Au2In in I4/mcm by GAM (remark: doubtful: it includes the strain energy of another functional's geometry) → formation enthalpy 0.1 eV per atom
Zn2MgS2Se in Imm2, #44 by r2SCAN+D3(BJ) → formation enthalpy -1.2 eV per atom
MgCa2PAs in Cmc21, #36 by DFT-r2SCAN → formation enthalpy -1.3 eV per atom
Sr2Zn3Al in P-6m2 by DFT-PBEsol → formation enthalpy -0.2 eV per atom
ScNaCs2H6 in Fm-3m, #225 by PET-MAD-S 1.6 (machine-learned potential) → formation enthalpy -0.4 eV per atom
GaRh2CaGe in P4/nmm, #129 by DFT-r2SCAN → formation enthalpy -0.8 eV per atom
GaIn5Cu2P4S4 in I-42m, #121 by DFT-PBEsol → formation enthalpy -0.4 eV per atom
AuMg2Ba in R3m, #160 by DFT-PBEsol → formation enthalpy -0.4 eV per atom
Mg6PtAg2 in P-3m1 by r2SCAN+SOC (remark: doubtful: it includes the strain energy of another functional's geometry) → formation enthalpy -0.3 eV per atom
NbTaIn2O8 in P2, #3 by DFT-PBEsol → formation enthalpy -2.4 eV per atom
Rb2MoWCl12 in R-3m by SevenNet-0 (machine-learned potential) (remark: doubtful: it relaxed to a cell whose proportions differ from the given one's by over 8%) → formation enthalpy -1.3 eV per atom
Ga2FeY8 in C2/m, #12 by DFT (LDA) (remark: doubtful: it includes the strain energy of another functional's geometry) → formation enthalpy -0.2 eV per atom